Computed values

ωB97X-D3(BJ) gives gaseous Pt(NH2)(acac) (name: (acetylacetonato)(amido)platinum) a Pt–N distance of 1.867 angstrom, a platinum–oxygen distance (centre to ligand) of 2.009 angstrom, a N-Pt-O bond angle (min.) of 136 °, a widest N–Pt–O angle of 137 ° and an O-Pt-O bond angle of 87 °.